Simulation summary

| compound | symmetry | system | theory | remark | result |
|---|---|---|---|---|---|
| monoclinic NaAlW2O8 (sodium aluminum tungstate) | C2/c | - | r2SCAN meta-GGA | - | mean phonon frequency (Na) 160 cm-1; mean phonon frequency (Al) 408 cm-1; mean phonon frequency (W) 204 cm-1; mean phonon frequency (O) 478 cm-1 |
| cotunnite-type barium hydride | - | - | r2SCAN meta-GGA | - | isochoric specific heat at 298 K 0.327 J/(g K) |
| α-sodium manganese dioxide | - | - | r2SCAN+U | without LO-TO splitting | highest zone-center phonon 597 cm⁻¹ |
| LiNbO3-type zinc metastannate | - | Zn(2p3/2) photoemission peak | HSE06 hybrid DFT | - | binding energy from the valence band top 1016.10 eV |